Calculated properties

When tetragonal Sc3MgRu2 [P4/mmm, tetragonal] (r2SCAN-relaxed structure) is calculated with LAK, the ρλ along the a axis at constant λ is 12.8 ×10⁻¹⁶ Ω m², the resistivity–mean free path product for transport along c, constant-λ approximation is 12.5 ×10⁻¹⁶ Ω m² and the resistivity-mean free path product ρλ in the constant-λ approximation (from the orientationally averaged conductivity) is 12.7 ×10⁻¹⁶ Ω m².
When tetragonal SrAg2Si2 [I4/mmm, tetragonal] is calculated with RPBE (remark: not checked against measurements), the ρλ along the a axis at constant λ is 18.3 ×10⁻¹⁶ Ω m², the resistivity–mean free path product for transport along c, constant-λ approximation is 12.5 ×10⁻¹⁶ Ω m² and the direction-averaged ρ₀λ product (constant mean free path approximation) is 15.8 ×10⁻¹⁶ Ω m².
We ran LAK on orthorhombic Na2In [C2221, orthorhombic] (DFT-r2SCAN optimised structure, a0 < c0 < b0) (remark: its Fermi surface is small, so slight doping could change this greatly) and found that its ρλ along the a axis at constant λ is 219 ×10⁻¹⁶ Ω m², its ρ₀λ product along b (constant mean free path approximation) is 250 ×10⁻¹⁶ Ω m², its resistivity–mean free path product for transport along c, constant-λ approximation is 201 ×10⁻¹⁶ Ω m² and its resistivity-mean free path product ρλ in the constant-λ approximation (from the orientationally averaged conductivity) is 221 ×10⁻¹⁶ Ω m².
When orthorhombic CaAuIn [Pnma, orthorhombic] (r²SCAN meta-GGA geometry, axes labelled c, a, b from longest to shortest) is calculated with LAK, the ρλ along the a axis at constant λ is 33.6 ×10⁻¹⁶ Ω m², the ρ₀λ product along b (constant mean free path approximation) is 17.7 ×10⁻¹⁶ Ω m², the resistivity–mean free path product for transport along c, constant-λ approximation is 20.3 ×10⁻¹⁶ Ω m² and the resistivity-mean free path product ρλ in the constant-λ approximation (from the orientationally averaged conductivity) is 22.1 ×10⁻¹⁶ Ω m².
When orthorhombic CaGa [Cmcm, orthorhombic] (DFT-r2SCAN optimised structure, a0 < c0 < b0) is calculated with DFT-r2SCAN (remark: the lattice has imaginary phonons at 295 K in one or more functionals), the ρλ along the a axis at constant λ is 9.49 ×10⁻¹⁶ Ω m², the ρ₀λ product along b (constant mean free path approximation) is 37.1 ×10⁻¹⁶ Ω m², the resistivity–mean free path product for transport along c, constant-λ approximation is 31.9 ×10⁻¹⁶ Ω m² and the resistivity-mean free path product ρλ in the constant-λ approximation (from the orientationally averaged conductivity) is 18.3 ×10⁻¹⁶ Ω m².
We ran DFT-PBEsol on silver subfluoride (Ag2F) [P-3m1] (r2SCAN structure) and found that its ρλ along the a axis at constant λ is 17.2 ×10⁻¹⁶ Ω m², its resistivity–mean free path product for transport along c, constant-λ approximation is 73.0 ×10⁻¹⁶ Ω m² and its resistivity-mean free path product ρλ in the constant-λ approximation (from the orientationally averaged conductivity) is 23.1 ×10⁻¹⁶ Ω m².
When tetragonal Mo2B (r2SCAN-relaxed structure) is calculated with DFT-r2SCAN (remark: the lattice has imaginary phonons at 295 K in one or more functionals), the ρλ along the a axis at constant λ is 8.41 ×10⁻¹⁶ Ω m², the resistivity–mean free path product for transport along c, constant-λ approximation is 6.58 ×10⁻¹⁶ Ω m² and the resistivity-mean free path product ρλ in the constant-λ approximation (from the orientationally averaged conductivity) is 7.70 ×10⁻¹⁶ Ω m².
We ran DFT-r2SCAN on orthorhombic NiGe2 [Cmce, orthorhombic] (DFT structure at the r2SCAN level, a axis longest and c shortest) and found that its ρλ along the a axis at constant λ is 20.7 ×10⁻¹⁶ Ω m², its ρ₀λ product along b (constant mean free path approximation) is 10.5 ×10⁻¹⁶ Ω m², its resistivity–mean free path product for transport along c, constant-λ approximation is 10.3 ×10⁻¹⁶ Ω m² and its resistivity-mean free path product ρλ in the constant-λ approximation (from the orientationally averaged conductivity) is 12.5 ×10⁻¹⁶ Ω m².